WC gives rhombohedral CrF<sub>6</sub>Sr (R-3m) a density of states within about 0.2 eV of the Fermi level of 0.791 states/eV per atom, a spin polarisation near the Fermi level of 100 % and a largest spin moment on one atom of 1.865 μB.
r2SCAN+D3(BJ) gives tetragonal Ca<sub>3</sub>Cu<sub>2</sub>Mg (P4/mmm) a volume of 24 Å³/atom.
MS1 predicts that orthorhombic AsCaMgSbSr (Cmc2<sub>1</sub>) has a calculated band gap of 1.3 eV.
HISS gives cubic CdHgNiRh (F-43m) a density of states within about 0.2 eV of the Fermi level of 0.149 states/eV per atom, a shear modulus (Hill average) of 55.65 GPa, a Young's modulus (Hill average) of 148.4 GPa, an elastic constant C11 of 189.3 GPa, an elastic constant C12 of 128.0 GPa and an elastic constant C44 of 82.93 GPa.
r2SCAN gives MgCdZn4Se2Te4 (C222) (+2.4% shear strain between [100] and [010]) a static dielectric constant of 10.
r2SCAN predicts that orthorhombic BrCl<sub>2</sub>FPdRb<sub>2</sub> (Amm2) has a highest zone-centre vibration of the computed cell of 412.8 cm⁻¹.
MACE-MPA-0 (machine-learned potential) predicts that rhombohedral Ni<sub>2</sub>SbSn (R-3m) has a lowest optical phonon at the zone centre (negative if imaginary) of 72.50 cm⁻¹.
rVV10 gives triclinic C<sub>5</sub>H<sub>3</sub>ClN<sub>2</sub>O<sub>2</sub> (P1) (at 6 GPa) a lowest optical phonon at the zone centre (negative if imaginary) of 88.40 cm⁻¹.
MACE-MPA-0 (machine-learned potential) gives tetragonal MgScSi<sub>2</sub> (P4/mmm) a bulk modulus of 76 GPa.
PBEsol gives Pb7S2Se2Te3 (C2/m) a lowest optical phonon at the zone centre (negative if imaginary) of 15.76 cm⁻¹.
EAM (force field) predicts that tetragonal AlPt<sub>6</sub>Zr (P4/mmm) has a volume of 16 Å³/atom.
optB88-vdW predicts that Mg2Hf2Ti (I4/mmm) (remark: doubtful: it includes the strain energy of another functional's geometry) has a formation energy of 0.0 eV/atom.
PET-OMAD-S (machine-learned potential) predicts that monoclinic Ge<sub>3</sub>SiTiV (C2) has a lowest optical phonon at the zone centre (negative if imaginary) of 121.7 cm⁻¹.
PBEsol predicts that rhombohedral Mg<sub>2</sub>Mn<sub>5</sub>Se<sub>2</sub>Te<sub>5</sub> (R3m) (remark: not the ground state) has a formation energy of -0.2 eV/atom.
r2SCAN+rVV10 gives trigonal Pb<sub>2</sub>SSnTe<sub>2</sub> (P3m1) a volume of 31 Å³/atom.
PBEsol predicts that orthorhombic Ga<sub>6</sub>InP<sub>7</sub> (Imm2) (+0.8% (001) biaxial strain) has a volume of 21 Å³/atom.
AM05 gives trigonal AgPd<sub>2</sub>Sn<sub>2</sub> (P-3m1) a formation energy of -0.4 eV/atom.
PBEsol gives monoclinic ordered BeSiAs<sub>1.5</sub>P<sub>0.5</sub> (C2) a longitudinal speed of sound in a polycrystal of 6.667 km/s, a transverse speed of sound in a polycrystal of 4.033 km/s and an elastic Debye temperature of 505.1 K.
PBEsol predicts that monoclinic ordered InP<sub>0.8</sub>Sb<sub>0.2</sub> (Cm) (remark: without LO-TO splitting) has a highest zone-center phonon of 325 cm-1.
WC predicts that orthorhombic ordered Cd<sub>0.5</sub>Hg<sub>0.25</sub>Zn<sub>0.25</sub>S (Pmm2) has a formation energy of -0.6 eV/atom.
MS0 predicts that hexagonal O<sub>2</sub>RbSc (P6<sub>3</sub>/mmc) (uniaxial strain ∥ [1-100]: -2%) has a calculated smallest direct gap of 4.522 eV.
r2SCAN predicts that rhombohedral ordered Si<sub>2.5</sub>Ge<sub>1.5</sub>C (R3m) (at 4 GPa) has a volume of 16 Å³/atom.
AK13 gives trigonal AsBaIn (P3m1) (remark: doubtful) a mean electronic relative permittivity of 11.55 and a long-wavelength refractive index (mean over directions) of 3.399.
r2SCAN+SOC predicts that cubic VW (Fd-3m) has a formation energy of -0.1 eV/atom.
HSE06 predicts that orthorhombic Al<sub>4</sub>CuPtRh<sub>2</sub> (C222) has a density of states within about 0.2 eV of the Fermi level of 0.240 states/eV per atom, a shear modulus (Hill average) of 90.50 GPa, a Young's modulus (Hill average) of 233.3 GPa, a Poisson's ratio (Hill average) of 0.289, a longitudinal speed of sound in a polycrystal of 5.914 km/s and a transverse speed of sound in a polycrystal of 3.222 km/s.
PET-OMAD-S (machine-learned potential) gives rhombohedral C<sub>3</sub>MoTaW (R3) (remark: without LO-TO splitting) a highest zone-center phonon of 615 cm-1.
vdW-DF3-opt1 gives tetragonal Al<sub>2</sub>GaZr (I4/mmm) (at 20 GPa) a density of states within about 0.2 eV of the Fermi level of 0.291 states/eV per atom and a mean Fermi velocity of 6.771 10⁵ m/s.
PBEsol gives BaSrMg2Si2 (P4mm) a density of states within about 0.4 eV of the Fermi level of 0.162 states/eV per atom.
BLYP+D3 predicts that SrInP (P3m1) has a formation energy of -0.9 eV/atom.
r2SCAN predicts that rhombohedral Ag<sub>4</sub>Sb<sub>2</sub>Sr (R-3m) (cell parameters taken from Ag<sub>4</sub>SrAs<sub>2</sub>) has a mean distance to the nearest neighbour of 2.814 Å and a mean distance from the Sb site to its 4 nearest neighbours of 2.741 Å.
MACE-MPA-0 (machine-learned potential) gives hexagonal C<sub>2</sub>GaTa<sub>2</sub>Zr (P6<sub>3</sub>mc) a lowest optical phonon at the zone centre (negative if imaginary) of 45.30 cm⁻¹.
PBEsol predicts that orthorhombic Au<sub>3</sub>PSe<sub>4</sub> (Pmn2<sub>1</sub>) (remark: without LO-TO splitting) has a highest zone-center phonon of 353 cm-1.